Calculated properties

Calculations on Ge1 Sb1 Si2 (space group No. 166) with r²SCAN+D4 yield a net magnetization of 0.00 μB per atom. With r2SCAN meta-GGA, we obtain for Co1 Er1 H6 (space group No. 166) (remark: 4f moments left out) a net magnetization of 0.00 μB per atom. With r2SCAN meta-GGA, we obtain for Au1 Cu3 (space group No. 139) a net magnetization of 0.00 μB per atom. Calculations on Co1 O4 Rh2 (space group No. 227) with r2SCAN meta-GGA yield a net magnetization of 0.00 μB per atom. With r²SCAN+rVV10, we obtain for Bi1 O6 Sn2 (space group No. 136) a net magnetization of 0.00 μB per atom. With r²SCAN+rVV10, we obtain for As1 Nb3 (space group No. 223) a net magnetization of 0.00 μB per atom. With r²SCAN+U, we obtain for Cs6 Hf1 Mn1 O6 (space group No. 4) (remark: the magnetic order is undecided) a net magnetization of 0.00 μB per atom. Calculations on Cl2 Th1 (space group No. 194) with optB86b-vdW yield a net magnetization of 0.00 μB per atom. Calculations on Se2S (space group P2/c) with r2SCAN meta-GGA yield a net magnetization of 0.00 μB per atom. Calculations on Hg2 Ti1 (space group No. 164) with optB86b-vdW yield a net magnetization of 0.00 μB per atom. Calculations on Al2CrV3O12 (space group C2/m) with r²SCAN+U (remark: the magnetic order is undecided) yield a net magnetization of 0.17 μB per atom. Calculations on ilmenite-type MgGeO3 (space group No. 148) with HSE06 hybrid DFT yield a net magnetization of 0.00 μB per atom. With r²SCAN+U, we obtain for Ag1 Cu3 O2 (space group No. 72) a net magnetization of 0.00 μB per atom. Calculations on Ag2 Mg5 Sb4 (space group No. 82) with r2SCAN meta-GGA yield a net magnetization of 0.00 μB per atom. Calculations on orthorhombic BaSiO3 with r²SCAN0 yield a net magnetization of 0.00 μB per atom. With HSE06 hybrid DFT, we obtain for Ge17 Se3 (space group No. 51) a net magnetization of 0.00 μB per atom. With r²SCANh, we obtain for Al1 As4 Cd1 Ga1 Si1 (space group No. 17) a net magnetization of 0.00 μB per atom. Calculations on Cd1 Pb1 Se4 Si1 (space group No. 43) with r²SCAN+rVV10 yield a net magnetization of 0.00 μB per atom. Calculations on 2H-WS2 (space group P63/mmc) with r²SCAN+rVV10 yield a net magnetization of 0.00 μB per atom. With r²SCAN+rVV10, we obtain for Rb2Se5 (space group P212121) a net magnetization of 0.00 μB per atom. Calculations on Hf1 O4 Sn2 (space group No. 135) with r²SCAN+rVV10 yield a net magnetization of 0.00 μB per atom. With r2SCAN meta-GGA, we obtain for BaGa2Al2Se7 (space group Pmn21) a net magnetization of 0.00 μB per atom. With r2SCAN meta-GGA, we obtain for Al1 Ge1 Pd1 (space group No. 38) a net magnetization of 0.00 μB per atom. Calculations on TiO (space group P63/mmc) with r²SCAN+U yield a net magnetization of 0.00 μB per atom. With r2SCAN meta-GGA, we obtain for Bi1 Ca1 N2 Na1 (space group No. 47) (remark: the magnetic order is undecided) a net magnetization of 0.10 μB per atom. Calculations on Si2 Ta1 (space group No. 139) with r2SCAN meta-GGA yield a net magnetization of 0.00 μB per atom. With r2SCAN meta-GGA, we obtain for Ca1 Te2 (space group No. 205) a net magnetization of 0.00 μB per atom. Measurements on CsNiF3 (phase not stated) find a saturation moment per atom of 0.12 μB (4.2 K, not the form ordering near 2.7 K). With HSE06 hybrid DFT, we obtain for CsNiF3 (space group Pm-3m) a net magnetization of 0.00 μB per atom. With r²SCAN+U, we obtain for Fe1 Mn1 O3 (space group No. 73) (remark: the magnetic order is undecided) a net magnetization of 0.00 μB per atom. With r2SCAN meta-GGA, we obtain for Ga1 Ge1 (space group No. 63) a net magnetization of 0.00 μB per atom. With r²SCAN+rVV10, we obtain for Hf1 K1 O6 Sr1 W1 (space group No. 216) a net magnetization of 0.00 μB per atom. Calculations on Sb3 Te1 Zn4 (space group No. 121) with r²SCAN+rVV10 yield a net magnetization of 0.00 μB per atom.